{"compound": "MnFe₃Si₄", "space_group": "R3, rhombohedral", "method": "GGA-PBEsol", "volume per atom [Å3/atom]": 10.9}
{"compound": "RbMgAs", "space_group": "P4/nmm, tetragonal", "method": "PET-OMAD-S (machine-learned potential)", "remark": "without LO-TO splitting", "top zone-centre optical mode [cm⁻¹]": 284}
{"compound": "Li₂HgSiS₃Se", "space_group": "Cm, monoclinic", "method": "GGA-PBEsol", "frequency of the lowest Γ-point optical mode (negative values denote imaginary frequencies) [cm⁻¹]": 46.61, "mean electronic dielectric constant ε_∞": 6.025, "long-wavelength refractive index n_∞ averaged over polarisation directions": 2.455}
{"compound": "RhSeSO₈", "space_group": "Cm, monoclinic", "method": "HLE16", "R at 589 nm [%]": 16.30, "n(589 nm)": 2.325, "589 nm extinction coefficient": 0.234, "n(193 nm)": 1.475, "193 nm extinction coefficient": 0.419}